Simulation summary

GW (G0W0@HSE06) gives Ag2ZnF4 (I4/mmm) a calculated smallest direct gap of 5.055 eV.
rev-vdW-DF2 predicts that orthorhombic Ta$_{3}$MoSe$_{8}$ (Imm2) ([100] axis strained uniaxially by -0.5%) has a volume of 21.7 Å³/atom.